Computed values

PBEsol gives perovskite BaZrO3 with 4 Ca for Ba in 8 formula units (one quasi-random cell, stress-free, space group Pm, pseudocubic axes a ≤ b ≤ c) (remark: not checked against measurements; the perovskite cell's tilts and polarity may come from its cation order; includes local shifts around the defects) an average polar shift of Zr in the a direction of 0.037 Å, an avg. Zr polar shift ∥ b of 0.017 Å and an avg. Zr polar shift ∥ c of 0.000 Å.